First-principles data

Ge vacancy near the GeO<sub>2</sub>/Ge(001) interface, site with 1 Ge and 3 O neighbors in amorphous GeO<sub>2</sub>, 0.1 Å away from interface 2 by DFT-HSE06 (remark: one site in one model; a metastable level; the defect moves or rebonds away from this site; this method missed its lab check) → vertical level above valence band of Ge (charge -1 to -2) 0.70 eV, relaxation energy after the vertical transition (charge -1 to -2) 0.28 eV, vertical level above valence band of Ge (charge -2 to -1) 0.22 eV, relaxation energy after the vertical transition (charge -2 to -1) 0.21 eV, mass-weighted displacement ΔQ between the charge states (-1/-2) 4.0 amu^½ Å